* ZrSc3Ge2C2 (space group P3m1), Hf-on-Sc substitution (HfSc) (site 1 of 3), on 1 of 12 sublattice sites: PBEsol average DOS within approximately ±0.4 eV of the Fermi level 0.284 states/eV per atom
* Mg3Y3IrZn2 (space group P31m), neutral C interstitial, 27-atom cell: r2SCAN-L average DOS within approximately ±0.4 eV of the Fermi level 0.797 states/eV per atom